Zr3Zn2O (P4132) by MACE-MPA-0 (machine-learned potential) => B_0 126 GPa
CaV2O5 (P2_1/m), substitutional hydrogen impurity at the oxygen site (H_{O}) (next to 3 V), 1 in 20 by r²SCAN => total spin magnetic moment of the cell 1 μ_B, maximum atom-resolved spin moment 1.066 μ_B